LiPbF3 in Pm-3m, lattice parameters set to LiBaF3 values by DFT (PBEsol) (remark: without LO-TO splitting) => highest zone-center phonon 381 cm⁻¹
TiAgAl in I4mm by EAM (force field) (remark: doubtful: it relaxed to a cell whose proportions differ from the given one's by over 8%) => shear modulus (Hill average) 22.98 GPa, Young's modulus (Hill average) 63.21 GPa, elastic constant C11 145.9 GPa, elastic constant C12 55.35 GPa, elastic constant C13 72.39 GPa, elastic constant C33 88.53 GPa